First-principles data

compound	space group	case	functional	remark	result	measured
ordered Sn0.1Si0.4Ge0.5	I-4m2	-1.5% biaxial strain in the (001) plane	GFN1-xTB (tight binding)	doubtful: the gap is so narrow that the bands may be inverted	hole mass (harmonic mean over directions) 0.154 m_e	-
zirconium nitride iodide	R-3m	-1.5% biaxial strain in the (0001) plane, other dimensions held	PBE+D3(BJ)	-	hole mass (harmonic mean over directions) 0.542 m_e; energy relative to the unstrained cell 6.999 meV/atom; mean in-plane stress, positive in tension -3.667 GPa	-
Al5PAsSb3	R3m	-	PBE+D3(BJ)	-	hole mass (harmonic mean over directions) 0.217 m_e	-
ordered Sn0.5Ge0.5O2	Cmmm	-1.5% biaxial strain in the (010) plane	PBE	-	hole mass (harmonic mean over directions) 1.411 m_e; energy relative to the unstrained cell 9.811 meV/atom; mean in-plane stress, positive in tension -9.250 GPa	-
silicon(IV) selenide	I-42d	on the lattice of SiS2	GLLB-SC	-	hole mass (harmonic mean over directions) 0.433 m_e	-
MgCd3SSe3	R3m	+5.4% shear strain between [1-100] and [11-20]	optB88-vdW	-	hole mass (harmonic mean over directions) 0.278 m_e	-
zinc-blende SiGe	F-43m	+2% uniaxial strain along [111]	PBEsol	-	hole mass (harmonic mean over directions) 0.140 m_e; energy relative to the unstrained cell 4.217 meV/atom; uniaxial stress, positive in tension 3.144 GPa	-
WSSe	Cm	-	LDA	-	hole mass (harmonic mean over directions) 0.736 m_e	-
Sc6InN7	Immm	+4.5% shear strain between [100] and [001]	LDA	doubtful: the gap is so narrow that the bands may be inverted	hole mass (harmonic mean over directions) 0.472 m_e	-
Na3BiSe3	P213	-	PBE	-	hole mass (harmonic mean over directions) 1.635 m_e	-
ordered Hf0.5Zr0.5S2	-	sheet, +1.6% uniaxial strain along a shortest lattice vector	PBEsol	-	hole mass (harmonic mean over directions) 0.241 m_e; energy relative to the unstrained cell 2.216 meV/atom; uniaxial stress, positive in tension 1.213 N/m	-
GaAl3P2As2	Pm	+2.4% uniaxial strain along [001]	LDA	-	hole mass (harmonic mean over directions) 0.242 m_e	-
GaP	R-3m	at 12 GPa	revPBE+D3(BJ)	-	hole mass (harmonic mean over directions) 0.252 m_e	GaP (F-43m) at ambient pressure: hole mass 0.6 m_e (single value)
ordered AlSe0.5S0.5	P-6m2	-	PBE+D4	-	hole mass (harmonic mean over directions) 0.513 m_e	-
SiO2	P6322	-1.5% biaxial strain in the (11-20) plane	r2SCAN	-	hole mass (harmonic mean over directions) 2.099 m_e; energy relative to the unstrained cell -1.666 meV/atom; mean in-plane stress, positive in tension -0.224 GPa	-
aluminium antimonide	-	+1% uniaxial strain along [111], other dimensions held	r2SCAN	-	hole mass (harmonic mean over directions) 0.201 m_e	unstrained AlSb (F-43m): hole mass 0.4 m_e (mean value)
YGaN2	R-3m	-	r2SCAN	-	hole mass (harmonic mean over directions) 0.729 m_e	-
2H-CuGaO2	P63/mmc	-	r²SCAN+D3(BJ)	doubtful	hole mass (harmonic mean over directions) 3.616 m_e	-
ScTaO4	Cmmm	on the lattice of YTaO4	PBE	-	hole mass (harmonic mean over directions) 2.544 m_e	-
CDP	P21/m	+1.12% shear strain between [001] and [010]	LDA	doubtful	hole mass (harmonic mean over directions) 5.138 m_e	-
fluorite-type stannic oxide	Fm-3m	on the lattice of ZrO2	AM05	doubtful: the gap is so narrow that the bands may be inverted	hole mass (harmonic mean over directions) 1.024 m_e	-
zircon-type scandium orthophosphate	I41/amd	+1.5% uniaxial strain along [110], other dimensions held	PBE	doubtful	hole mass (harmonic mean over directions) 2.596 m_e	-
BST 50/50	Fm-3m	+1.5% biaxial strain in the (001) plane, other dimensions held	GLLB-SC	doubtful	hole mass (harmonic mean over directions) 1.269 m_e	-
ordered InSe0.5S0.5	P21/m	-	PBE+D3(BJ)	-	hole mass (harmonic mean over directions) 0.271 m_e; shear modulus (Hill average) 18.21 GPa; Young's modulus (Hill average) 46.18 GPa; Poisson's ratio (Hill average) 0.268	-